Calculated properties

Calculations on gaseous Mo(allyl)(CO)⁻ (triplet, anion of: (allyl)(carbonyl)molybdenum) with ωB97M-V//ωB97X-D3(BJ) (remark: the singlet is spin-contaminated, so the true gap is probably about twice this; a ground state's spin is unsure) yield a triplet-to-singlet electronic energy change of 0.05 eV.
With B2GP-PLYP-D3(BJ)//ωB97X-D3(BJ), we obtain for gaseous NiF(dmap) (name: (1-dimethylamino-2-propoxo)fluoronickel) (remark: the singlet is spin-contaminated, so the true gap may differ much) a triplet-to-singlet electronic energy change of 0.50 eV.
With PBE0-D3(BJ)//ωB97X-D3(BJ), we obtain for gaseous SeOCl⁻ (triplet, anion of: chlorooxoselenium) (remark: a ground state's spin is unsure) a triplet-to-singlet electronic energy change of 0.07 eV.
Calculations on gaseous MoOCl(NH2) (name: amidochlorooxomolybdenum) with ωB97M-V//ωB97X-D3(BJ) (remark: the singlet is spin-contaminated, so the true gap may differ much; a ground state's spin is unsure) yield a triplet-to-singlet electronic energy change of 0.10 eV.